First-principles data

HfO4Zr (Pc), complex of an O vacancy and a Ta dopant on a Hf site, polar orthorhombic phase, Hf and Zr in alternate (001) planes, charge 0, spin 1/2, on the O site with 2 Hf and 2 Zr at a mean 2.19 Å, about C1 symmetry, nucleus: Hf with 6 O at 2.02 to 2.23 Å, 3.52 Å from the atom with the most spin by r²SCAN on HSE06 geometries => net spin on the atom (in its Voronoi cell) 0.019 electrons
Si-I, complex of Co in an interstitial position and a substitutional Zn impurity, charge -1, spin 1, about C3v symmetry, nucleus: Si with 4 Si at 2.35 to 2.36 Å, 4.53 Å from the atom with the most spin, mean of 3 alike by r²SCAN on HSE06 geometries => net spin on the atom (in its Voronoi cell) 0.005 electrons
zinc-blende AsGa, complex of Ga on the As site and Ga on the As site, charge +1, spin 1/2, about Cs symmetry, nucleus: Ga with 2 As at 2.42 Å and 2 Ga at 2.43 to 2.63 Å, 2.63 Å from the atom with the most spin by r²SCAN on HSE06 geometries (remark: the ground state is unsure) => net spin on the atom (in its Voronoi cell) 0.002 electrons
cubic diamond (C), substitutional Re impurity, charge +1, spin 1, about Td symmetry, nucleus: C with 4 C at 1.52 to 1.55 Å, 3.93 Å from the atom with the most spin, mean of 12 alike by r²SCAN on HSE06 geometries => net spin on the atom (in its Voronoi cell) 0.004 electrons
wurtzite AlN, complex of a C dopant on a N site and a B dopant on an Al site, charge +2, spin 1/2, about Cs symmetry, nucleus: C with 1 N at 1.53 Å, 1 B at 1.54 Å and 2 Al at 2.33 Å, part of the defect and with the most spin by r²SCAN on HSE06 geometries => net spin on the atom (in its Voronoi cell) 0.631 electrons
4H-CSi, complex of a vanadium dopant on a Si site and a F dopant on a C site, 4H polytype, charge +2, spin 1, on the hexagonal site of C and the quasi-cubic site of Si, about C1 symmetry, nucleus: Si with 4 C at 1.87 to 1.90 Å, 3.14 Å from the atom with the most spin, mean of 2 alike by PBEsol on HSE06 geometries => net spin on the atom (in its Voronoi cell) 0.013 electrons
InGaZnO4 (P2/m), Mn on Ga's site, Ga and Zn ordered in rows, charge -1, spin 5/2, about Cs symmetry, nucleus: Mn with 5 O at 2.06 to 2.27 Å, part of the defect and with the most spin by HSE06 => net spin on the atom (in its Voronoi cell) 4.633 electrons, net s spin on the atom (in its PAW sphere) 0.021 electrons, net p spin on the atom (in its PAW sphere) 0.038 electrons, net d spin on the atom (in its PAW sphere) 4.472 electrons
monoclinic HfO2 (P21/c), Sr on Hf's site next to a vacancy of O, charge +1, spin 1/2, on the O site with 3 Hf at a mean 2.08 Å, about C1 symmetry, nucleus: Hf with 7 O at 2.04 to 2.26 Å, 2.21 Å from the atom with the most spin by HSE06 (remark: this charge is never the stable one) => net spin on the atom (in its Voronoi cell) -0.008 electrons, net p spin on the atom (in its PAW sphere) -0.001 electrons, net d spin on the atom (in its PAW sphere) -0.009 electrons
sinoite (N2OSi2), complex of O on the N site and an Al dopant on a Si site, charge +1, spin 1/2, about C1 symmetry, nucleus: Si with 1 O at 1.60 Å and 3 N at 1.70 to 1.76 Å, 1.76 Å from the atom with the most spin by HSE06 => net spin on the atom (in its Voronoi cell) -0.006 electrons, net s spin on the atom (in its PAW sphere) -0.003 electrons, net p spin on the atom (in its PAW sphere) -0.009 electrons
monoclinic O2Zr (P21/c), Pt dopant on a Zr site, charge +2, spin 1, about C1 symmetry, nucleus: Zr with 7 O at 2.06 to 2.26 Å, 4.33 Å from the atom with the most spin by DD-PBE0 on HSE06 geometries (remark: a lower, rearranged state exists) => net spin on the atom (in its Voronoi cell) 0.002 electrons
zinc-blende SiGe (F-43m), vacancy of Ge next to a vacancy of Si, an ordered alloy, charge +1, spin 1/2, about Cs symmetry, nucleus: Si with 4 Ge at 2.40 Å, 11.8 Å from the atom with the most spin by DD-PBE0 on HSE06 geometries => net spin on the atom (in its Voronoi cell) 0.008 electrons
diamond-cubic Ge (Fd-3m), Ga on Ge's site next to a vacancy of Ge, at the measured lattice, charge -2, spin 1/2, about Cs symmetry, nucleus: Ge with 4 Ge at 2.45 Å, 4.29 Å from the atom with the most spin, mean of 2 alike by HSE06 (remark: probably depends on the cell's size; sensitive to the k-mesh) => net spin on the atom (in its Voronoi cell) 0.018 electrons, net s spin on the atom (in its PAW sphere) 0.001 electrons, net p spin on the atom (in its PAW sphere) 0.010 electrons
hexagonal La2O3 (P-3m1), Zr dopant on a La site, charge 0, spin 1/2, about Cs symmetry, nucleus: La with 7 O at 2.37 to 2.78 Å, 3.53 Å from the atom with the most spin, mean of 2 alike by HSE06 (remark: this charge is never the stable one) => net spin on the atom (in its Voronoi cell) 0.024 electrons, net d spin on the atom (in its PAW sphere) 0.009 electrons, net f spin on the atom (in its PAW sphere) 0.004 electrons
quartz (O2Si) (P3221), complex of a Zr dopant on a Si site and a B dopant on a Si site, charge 0, spin 1/2, about C1 symmetry, nucleus: Si with 4 O at 1.61 to 1.63 Å, 3.9 Å from the atom with the most spin by HSE06 => net spin on the atom (in its Voronoi cell) -0.001 electrons
zircon (O4SiZr), Y dopant on a Zr site, charge +1, spin 1, about C1 symmetry, nucleus: O with 1 Si at 1.66 Å and 2 Zr at 2.22 to 2.29 Å, 6.87 Å from the atom with the most spin by r²SCAN on HSE06 geometries => net spin on the atom (in its Voronoi cell) 0.318 electrons
zinc-blende InP, In on the P site, charge +2, spin 1, about C3v symmetry, nucleus: In with 4 P at 2.55 to 2.59 Å, 6.3 Å from the atom with the most spin, mean of 3 alike by PBEsol on HSE06 geometries (remark: the ground state is unsure) => net spin on the atom (in its Voronoi cell) 0.012 electrons